DFT results

We ran r2SCAN+SOC on Cd2AsCl (space group Pmma) and found that its spin splitting of the valence band is 0.00 meV, its valence-band spin-splitting coefficient α is 0.00 eV Å, its magnitude of the conduction-band spin splitting is 0.00 meV and its conduction-band spin-splitting coefficient α is 0.00 eV Å.
We ran r2SCAN+SOC on FrLuPo2 (space group R-3m) and found that its spin splitting of the valence band is 0.00 meV, its valence-band spin-splitting coefficient α is 0.00 eV Å, its magnitude of the conduction-band spin splitting is 0.00 meV and its conduction-band spin-splitting coefficient α is 0.00 eV Å.
We ran r2SCAN+SOC on SnWO4 (space group P21/c) and found that its spin splitting of the valence band is 0.00 meV, its valence-band spin-splitting coefficient α is 0.00 eV Å, its magnitude of the conduction-band spin splitting is 0.00 meV and its conduction-band spin-splitting coefficient α is 0.00 eV Å.
We ran r2SCAN+SOC on RbTl4F5 (space group I4/m) and found that its spin splitting of the valence band is 0.00 meV, its valence-band spin-splitting coefficient α is 0.00 eV Å, its magnitude of the conduction-band spin splitting is 0.00 meV and its conduction-band spin-splitting coefficient α is 0.00 eV Å.
We ran r2SCAN+SOC on YHO (yttrium hydride oxide) (space group R-3m) and found that its spin splitting of the valence band is 0.00 meV, its valence-band spin-splitting coefficient α is 0.00 eV Å, its magnitude of the conduction-band spin splitting is 0.00 meV and its conduction-band spin-splitting coefficient α is 0.00 eV Å.
We ran r2SCAN+SOC on PbHg2S2I2 (space group P4/mbm) and found that its spin splitting of the valence band is 0.00 meV, its valence-band spin-splitting coefficient α is 0.00 eV Å, its magnitude of the conduction-band spin splitting is 0.00 meV and its conduction-band spin-splitting coefficient α is 0.00 eV Å.
We ran r2SCAN+SOC on C7H8Br2Pd (space group Pnma) and found that its spin splitting of the valence band is 0.00 meV, its valence-band spin-splitting coefficient α is 0.00 eV Å, its magnitude of the conduction-band spin splitting is 0.00 meV and its conduction-band spin-splitting coefficient α is 0.00 eV Å.
We ran r2SCAN+SOC on K2SrNb6F18 (space group R-3) and found that its spin splitting of the valence band is 0.00 meV, its valence-band spin-splitting coefficient α is 0.00 eV Å, its magnitude of the conduction-band spin splitting is 0.00 meV and its conduction-band spin-splitting coefficient α is 0.00 eV Å.
We ran r2SCAN+SOC on KAsS3 (space group P21) and found that its spin splitting of the valence band is 38 meV and its magnitude of the conduction-band spin splitting is 32 meV.
We ran r2SCAN+SOC on BaSrNCl (space group R-3m) and found that its spin splitting of the valence band is 0.00 meV, its valence-band spin-splitting coefficient α is 0.00 eV Å, its magnitude of the conduction-band spin splitting is 0.00 meV and its conduction-band spin-splitting coefficient α is 0.00 eV Å.
We ran r2SCAN+SOC on Li2SrSiTe4 (space group I-42m) and found that its spin splitting of the valence band is 0.00 meV, its valence-band spin-splitting coefficient α is 0.10 eV Å, its magnitude of the conduction-band spin splitting is 0.00 meV and its conduction-band spin-splitting coefficient α is 0.05 eV Å.
When C4H8ClF2NO2 (space group P21/c) is calculated with r2SCAN+SOC, the spin splitting of the valence band is 0.00 meV, the valence-band spin-splitting coefficient α is 0.00 eV Å, the magnitude of the conduction-band spin splitting is 0.00 meV and the conduction-band spin-splitting coefficient α is 0.00 eV Å.
We ran r2SCAN+SOC on AgCuIn2S4 (space group I-42m) and found that its spin splitting of the valence band is 0.00 meV, its valence-band spin-splitting coefficient α is 0.10 eV Å, its magnitude of the conduction-band spin splitting is 2 meV and its conduction-band spin-splitting coefficient α is 0.29 eV Å.
We ran r2SCAN+SOC on RbPaTe3 (space group P63/mmc) and found that its spin splitting of the valence band is 0.00 meV, its valence-band spin-splitting coefficient α is 0.00 eV Å, its magnitude of the conduction-band spin splitting is 0.00 meV and its conduction-band spin-splitting coefficient α is 0.00 eV Å.
We ran r2SCAN+SOC on Cs2Rb2CdP2 (space group R-3m) and found that its spin splitting of the valence band is 0.00 meV, its valence-band spin-splitting coefficient α is 0.00 eV Å, its magnitude of the conduction-band spin splitting is 0.00 meV and its conduction-band spin-splitting coefficient α is 0.00 eV Å.
We ran r2SCAN+SOC on AgIn3P2Te2 (space group P-4m2) and found that its spin splitting of the valence band is 4 meV, its valence-band spin-splitting coefficient α is 0.48 eV Å, its magnitude of the conduction-band spin splitting is 1 meV and its conduction-band spin-splitting coefficient α is 0.27 eV Å.